Calculated properties

r²SCAN+rVV10 shifted to the HSE06 gap gives SrScInCl6 [P-31c] a static refractive index n(0) of 1.82, an optical dielectric constant of 3.30, a refractive index at a wavelength of 589 nm of 1.87, a birefringence in the long-wavelength limit of 0.017, a birefringence (λ = 589 nm) of 0.016 and an Abbe coefficient of 19. r2SCAN predicts that AgF [P21/m] has an interband threshold energy E_ib of 1.69 eV, a solar absorptance at zero transmittance of 85 %, a visible transmittance T_vis at a film thickness of 10 nm of 80 %, a width of the photon-energy range with hyperbolic dispersion of 0.00 eV and an average interband ε₂ between 800 and 2500 nm of 0.08. r2SCAN gives HoNi2B2 [C2/c] a plasma energy ħω_p of 3.49 eV, a root-mean-square Fermi velocity of 3.49 ×10⁵ m/s, a ρ_0 × λ of 15.5 ×10⁻¹⁶ Ω m², a smallest intraband plasma frequency of 2.67 eV, a highest plasma frequency ω_p in any direction of 4.03 eV and a resistivity–mean free path product along the best axis of 12.2 ×10⁻¹⁶ Ω m². r2SCAN gives WRh2Zn2 [Cmmm] a colour parameter L* of 84, a CIELAB red-green coordinate a* of 0.00, a CIELAB b* of -1 and a chroma in the CIE L*a*b* colour space of 1. HSE06 predicts that Pd3Pt2Au4 [C2/m] has a calculated bandgap energy of 0.00 eV. HSE06 gives Na3Ca2AmO6 [C2/m] a calculated E_g (direct) of 2.97 eV. r2SCAN gives AmSb5O12 [R-3m] a m* of holes parallel to the (001) plane of 31 mₑ and a hole eff. mass (c direction) of 25 mₑ. r2SCAN predicts that LaAu3Sb2 [P-1] has a g(E_F) of 0.15 per eV per atom. r2SCAN gives Hf4Ni3Rh [Pmm2] an avg. Bader charge (Hf) of 1.52 e, an avg. Bader charge (Ni) of -1.43 e and an avg. Bader charge (Rh) of -1.79 e. r²SCAN shifted to the HSE06 gap gives Tb3In5S12 [P21/m] (remark: 4f levels left out) a calculated blueshift of the absorption onset from the bandgap of 0.11 eV, a direct absorption edge (α = 10 μm⁻¹) of 3.17 eV, a coefficient of direct absorption for 589 nm light of 0.00 per μm and a maximum theoretical PV efficiency for a 0.5-micrometer-thick absorber (direct absorption only) of 11.3 %. r2SCAN predicts that Mg4Ni3Pd [R-3m] has a real dielectric function ε_1(633 nm) of -7.7 and an imaginary relative permittivity (2nk) at 633 nm of 12. r²SCAN+rVV10 predicts that K3BiTe3 [P2_13] has an elastic constant C11 of 25.6 GPa, an elastic constant C12 of 7.3 GPa and an elastic constant C44 of 6.8 GPa. r²SCAN+U gives InTiVF6 [C2/c] a number of electrons in occupied 3d states per V atom of 3.4, a VBM-referenced center of mass of the occupied V 3d partial DOS of -0.72 eV, a number of electrons in occupied 2p states per F atom of 5.6 and a VBM-referenced center of mass of the occupied F 2p partial DOS of -6.30 eV. r2SCAN gives Sr2FeGeN [P21/m] a number of electrons in occupied 2p states per N atom of 4.5 and an occupied N 2p band center relative to the Fermi level of -3.07 eV. r2SCAN gives Zr2Ti2N3 [C2/m] an avg. Bader charge (Zr) of 1.68 e, an avg. Bader charge (Ti) of 1.23 e and an avg. Bader charge (N) of -1.94 e. r²SCAN+rVV10 gives NbI4 [Cmc2_1] a m_e*[010] of 1.4 mₑ, an electron mass parallel to the c-axis of 1.6 mₑ and a m_e* along a of 2.5 mₑ. r²SCAN+rVV10 predicts that CsNa2Cl3 [Immm] has an enthalpy of formation of -2.18 eV/atom. r²SCAN+rVV10 gives C10H24Cl2GeP2 [C2/c] a hull distance of 41 meV/atom, a cohesive energy of 4.02 eV/atom and a ρ of 1.59 g/cc. r2SCAN gives Ru6ZnAl5 [Immm] an incompressibility of 219 GPa. r2SCAN predicts that Sr4Zr3O10 [Pbca] has a m_e*[010] of 0.50 mₑ, a m_e* along a of 0.61 mₑ and an electron mass parallel to the c-axis of 3.4 mₑ. r²SCAN shifted to the HSE06 gap predicts that In2O(PO4) [P-1] has a refractive index at 589 nm for light polarized nearly perpendicular to the ab plane of 1.91, a n (λ = 589 nm, E at 11° to a) of 1.95 and a refractive index at 589 nm for light polarized at 7° to b of 2.18. r²SCAN+SOC gives BiWSbO6 [C2] a VB spin splitting of 6 meV and a magnitude of the conduction-band spin splitting of 280 meV. r²SCAN+rVV10 predicts that C6H6AsBrO3 [P2_1/c] has an energy spacing of the two uppermost valence bands of 0.00 eV. r2SCAN gives Mg3NiAg2In3 [P-62m] an elastic constant C11 of 124 GPa, an elastic constant C12 of 58.6 GPa, an elastic constant C13 of 51.8 GPa, an elastic constant C33 of 87.4 GPa and an elastic constant C44 of 30.5 GPa.